## wurtzite AlN (P63mc), Mg on Al's site next to Zn on Al's site, charge +1, spin 3/2, about C1 symmetry, nucleus: Al with 4 N at 1.87 to 1.91 Å, 1.91 Å from the atom with the most spin, mean of 2 alike
PBEsol on HSE06 geometries results
remark: the ground state is unsure
quadrupole coupling eQVzz/h of ²⁷Al: 4.25 MHz
net spin on the atom (in its Voronoi cell): 0.000 electrons

## theta-Al2O3 (C2/m), (Mg_Al–V_O) defect complex, charge 0, spin 1/2, on the O site with 3 Al at a mean 1.83 Å and the Al site with 6 O at a mean 1.93 Å, about C1 symmetry, nucleus: Al with 5 O at 1.85 to 1.91 Å, 3.45 Å from the atom with the most spin
PBEsol on HSE06 geometries results
remark: this charge is never the stable one
quadrupole coupling eQVzz/h of ²⁷Al: 8.57 MHz
net spin on the atom (in its Voronoi cell): 0.119 electrons